(010)-oriented GaAl<sub>4</sub>PAs<sub>4</sub> surface (#8), d<sub>slab</sub> = 6.0 Å / LDA / ionization energy: 5.53 eV
Zr<sub>3</sub>Ni<sub>2</sub>Si<sub>4</sub> (#12) / HSE12s / density of states within about 0.2 eV of the Fermi energy: 0.288 states/eV per atom
Ba2MgAu (P4/mmm), (110) surface, 11.4 Å film / rev-vdW-DF2 / work function: 2.70 eV
SnAs (R3m), sheet, 1 layer / LDA / E<sub>form</sub>: 0.06 eV/atom